Computed values

1. TaTi2YO8 [C2/m, No. 12]: r²SCAN shifted to the HSE06 gap RI at 589 nm (vibration direction 4° from a) 2.15, refractive index for 589 nm light polarised parallel to the b-axis 2.26, index of refraction at 589 nm almost perpendicular to the ab-plane 2.35